Computed values

| crystal | theory | remark | hopping rate per path along the step edge, at its foot, at 25 °C [s⁻¹] | hopping rate per path along the step edge, at its foot, at 100 °C [s⁻¹] | hopping rate per path along the step edge, at its foot, at 250 °C [s⁻¹] | hopping rate per path along the step edge, at its foot, at 400 °C [s⁻¹] |
|---|---|---|---|---|---|---|
| a single Co adatom at a close-packed step of Ag(100) | transition-state theory on r²SCAN+rVV10 | this method missed its lab check on barriers | 200000 | 5.9e+06 | 2.7e+08 | 2.3e+09 |